First-principles data

Formula & Symmetry & Theory & Result \\
\hline
Nb$_3$WMo$_8$ & Immm, No. 71 & PBEsol & lowest zone-centre optic mode frequency (negative when imaginary) 144.3 cm⁻¹ \\
Hf3Zr2SSe9 & Cm & r²SCAN+D3(BJ) & hole effective mass (harmonic mean over directions) 0.574 m_0 \\